Calculated properties

Fe3Co2Ni7 (space group Amm2) by DFT-LDA → near-Fermi-level density of states (DOS, window half-width ≈ 0.4 eV) 0.883 states/eV per atom, near-EF spin polarization -43.98 %, largest atomic spin magnetic moment 2.647 Bohr magnetons
NbWMo2Se8 (space group P-6m2) by TPSS → near-Fermi-level density of states (DOS, window half-width ≈ 0.4 eV) 0.233 states/eV per atom
Ta5TiC3Si3 (space group Cm) by r²SCAN → near-Fermi-level density of states (DOS, window half-width ≈ 0.4 eV) 0.395 states/eV per atom
Rh5B4 (space group P63/mmc), under 5 GPa pressure by GGA-PBEsol (remark: doubtful) → near-Fermi-level density of states (DOS, window half-width ≈ 0.4 eV) 0.317 states/eV per atom
HfNb5CN5 (space group P3m1) by TPSS → near-Fermi-level density of states (DOS, window half-width ≈ 0.4 eV) 0.388 states/eV per atom
Bi2Se (space group P-3m1), +2.4% uniaxial strain along [11-20] by PBE+D3 (remark: doubtful) → near-Fermi-level density of states (DOS, window half-width ≈ 0.4 eV) 0.517 states/eV per atom, strain energy per atom 2.572 meV/atom
Zr3CN2 (space group C2/m) by BLYP → near-Fermi-level density of states (DOS, window half-width ≈ 0.4 eV) 0.284 states/eV per atom
TaNbMo2Ir4Si4 (space group Pm), -2.4% biaxial strain in the (001) plane by rSCAN → near-Fermi-level density of states (DOS, window half-width ≈ 0.4 eV) 0.409 states/eV per atom, near-EF spin polarization 8.09 %, largest atomic spin magnetic moment 0.526 Bohr magnetons